{"compound": "P-3c1 Mg4Nb2O9(0001) on Pa-3 RuTe2(111)", "method": "r2SCAN+rVV10", "work of separation W_sep [J/m2]": 0.529, "minimum atom–atom distance between film and substrate [Å]": 2.83, "interface dipole (ID) [eV]": 0.00415}
{"compound": "Fm-3m TiN(100) deposited on I4/mmm Sm2O2Te(103)", "method": "r2SCAN+rVV10", "remark": "this method failed a lab check: work of separation", "work of separation W_sep [J/m2]": 0.960}
{"compound": "P63/mmc Dy(0001) deposited on Fm-3m Th(111)", "method": "r2SCAN+rVV10", "work of separation W_sep [J/m2]": 2.45, "minimum atom–atom distance between film and substrate [Å]": 3.51, "work function of Dy minus that of Th [eV]": -0.176}
{"compound": "Fm-3m Rb2PbCl6(110) on F-43m ZnSe(110)", "method": "r2SCAN+rVV10", "work of separation W_sep [J/m2]": 0.480, "minimum atom–atom distance between film and substrate [Å]": 2.21, "interface dipole (ID) [eV]": 0.620}